Calculated properties

* Sc3TiTa3N8 (space group R-3m): DFT (r2SCAN) formation energy -1.73 eV/atom
* K2AgVCl6 (space group C2/m): r²SCAN+U+rVV10 shifted to the HSE06 gap calculated onset above band gap 0.03 eV, onset of direct absorption at 10 per μm 2.79 eV, direct absorption at 589 nm 0.00 per μm, efficiency of an ideal solar cell 0.5 μm thick by direct absorption 6.3 %
* MgTiWO6 (space group P-31c): DFT (r2SCAN) hole mass (in the ab plane) 5.9 m_e, hole mass (along c) 0.84 m_e
* SrBiS3 (space group P2_12_12_1): r²SCAN+rVV10 volume 25.0 Å³/atom